[r2SCAN] Cd4Se3Te (space group P3m1): cell parameter a = 4.415 Å, c lattice constant = 14.41 Å, mass per unit volume = 5.559 g/cm3, mean nearest-neighbor separation = 2.678 Å
[r2SCAN] monoclinic Hg2Ge2P3As (space group C2): cell parameter a = 12.42 Å, lattice constant b = 5.771 Å, c lattice constant = 5.802 Å, mass per unit volume = 6.420 g/cm3, mean nearest-neighbor separation = 2.405 Å, conventional unit cell angle β = 117.4 deg